Calculated properties

crystal, symmetry, system, theory, remark, result
4H-SiC, -, "F_i-V_Si, at the h site of Si, total magnetic moment 1 μ_B for q = 0 and 2 μ_B for q = -1", HSE06, the spin is unsure; may be a broken-symmetry spin state, "generalized coordinate change ΔQ, charge states 0/-1 1.09 amu^½ Å; ΔR_max between charge states 0 and -1 0.18 angstrom"
single W atom adsorbed at the B step edge (triangular microfacet) of Ru(0001), -, -, RPBE, "the same calculation in r2SCAN+rVV10 missed its lab check on barriers; the adatom is metastable, as it's lower once it enters or rearranges the surface", "hop barrier on the terrace at the top of the step 0.586 eV; hop barrier for an adatom attached at the step's foot, moving along the step 0.774 eV; step-descent barrier by hopping, from the upper step edge 1.052 eV; Ehrlich–Schwöbel barrier via hopping (saddle-point energy at the step minus that on the terrace) 0.667 eV; downhill exchange barrier at the step, from the upper edge 0.458 eV; ES barrier for descent by exchange, E_saddle(step) − E_saddle(terrace) 0.073 eV"
a free-standing (210) film of 8 cation layers cut from antipolar orthorhombic (Pbca) HfO2, -, "indexed on a 10.0 × 5.2 × 5.0 Å cell, with 6 H2O taken up on each face per 73 Å² cell", r²SCAN+rVV10, not checked against measurements, "surface stress f along the 5.04 Å cell axis (f > 0 for tension) -0.47 N/m; surface stress perpendicular to the 5.04 Å cell edge (tensile positive) -0.05 N/m; absolute off-diagonal component of the surface stress tensor, with one axis along the 5.04 Å cell edge 0.00 N/m"
"Zn2SnO4 (P4122) with substitutional Sb_Zn on 3.12% of Zn sites, 7.7×10²⁰ /cm³", -, "neutral dopant in a periodic supercell, site coordinated by 4 O, undoped r2SCAN lattice parameters, site symmetry 2, without SOC", TASK on r²SCAN geometries, the same calculation in HSE06 missed its lab check, optical effective mass of the conduction electrons 0.457 m_0; unscreened free-carrier plasma energy 1.53 eV
amorphous Ga-Zn oxide (Ga:Zn = 1:1), -, "Ga atom (bonded to 5 O at 1.95 to 2.02 Å), defect-free, quenched sample 5", HSE06 on r²SCAN geometries, such values missed their lab check; a learned potential made the glass, quadrupole interaction constant C_Q of the ⁷¹Ga nucleus 17.2 MHz
the reaction CH2CCH* → CH2C* + CH* on Pt(111), -, -, harmonic transition-state theory on RPBE//rev-vdW-DF2, "the barrier may be far too high, as the top wasn't joined to the reactant; no saddle, as the path falls straight to the products", "base-10 logarithm of the forward reaction rate constant in s⁻¹ at 200 °C 1.4; base-10 logarithm of the forward reaction rate constant in s⁻¹ at 300 °C 3.4; base-10 logarithm of the forward reaction rate constant in s⁻¹ at 400 °C 4.9; log10(k_rev/s⁻¹) at 300 °C, per site at unit coverages -2.1"
hexagonal La2O3(0001) hydroxylated to 10.0 OH/nm², -, "reaction O-H* + O-Zr(C5H5)(NMe2)2* → (O)2Zr(C5H5)(NMe2)* + HNMe2 (later ligand exchange; following O-H* + ZrCp(NMe2)3 → O-Zr(C5H5)(NMe2)2* + HNMe2; the grafted Zr is bonded to one O and one OH of the surface), 1.20 nm² supercell", r²SCAN+rVV10, other bonds change too, zero point energy correction to the activation barrier from the path's start -0.09 eV
atomic H on Al–Rh-terminated RhAl(110) in the presence of 15.8 adsorbed Al per nm², -, supercell area of 1.01 nm², optB88-vdW//rev-vdW-DF2, the same calculation in rev-vdW-DF2 missed its lab check on clean surfaces; the surface itself rearranges, formation energy referenced to gas-phase H2 -0.22 eV; adsorption energy penalty vs. the clean surface (positive = weaker binding) 0.21 eV
CoSi, P213, "randomly placed interstitial O atoms, 12.0 per 100 lattice sites, begun with parallel moments, atoms at rest, averaged over directions", r²SCAN + Kubo-Greenwood on PBEsol geometries, "not checked against measurements; unreliable and perhaps mostly an artifact, as the method gives even the perfect crystal a sizable resistivity; the host has few or slow carriers, so it may be off severalfold; functionals differ widely on it; some moments ended antiparallel, which may not be the lowest order; a cell changed shape, which a film might not allow; not fully relaxed; this functional tends to overestimate metals' moments", residual electrical resistivity of the up-spin subband alone (initial moments taken as spin up) 790 micro-ohm cm; spin-down residual resistivity (spin antiparallel to the initial moments) 1600 micro-ohm cm
As vacancy near the heterointerface of In0.5Ga0.5As grown pseudomorphically on InP(001), -, "9.6 Å from interface 2 on the In0.5Ga0.5As side, at a site with 2 Ga and 2 In nearest neighbours", TASK, one site in one model; the same calculation in HSE06 missed its lab check, "Hubbard U of the defect level, U_eff, with q = +2 as the middle charge state -0.52 eV; Hubbard U of the defect level, U_eff, with q = +1 as the middle charge state 1.46 eV"
In2O3 with an amorphous structure, -, "O atom (bonded to 3 In; 3.81 Å from the defect) at interstitial H (charge +1; as a hydroxyl; nearest metals In at 2.5 Å, In at 2.6 Å, In at 2.7 Å, In at 2.8 Å and In at 2.9 Å)", LAK on r²SCAN geometries, such values missed their lab check; a learned potential made the glass, oxygen-17 quadrupolar coupling C_Q 4.09 MHz
H absorbed interstitially just under the (100) surface of Cu, -, "most favorable subsurface site in the top 2.15 Å for the most weakly adsorbed atom at a coverage of 15.4 H atoms per nm² (9 per supercell), the rest left on the surface", r²SCAN+rVV10 on rescaled rev-vdW-DF2 geometries, "the same calculation in rev-vdW-DF2 missed its lab check on pure metals; a host atom moved far off its site; metastable, as a structure with another adatom moved lies lower", E − E(H on surface) 0.05 eV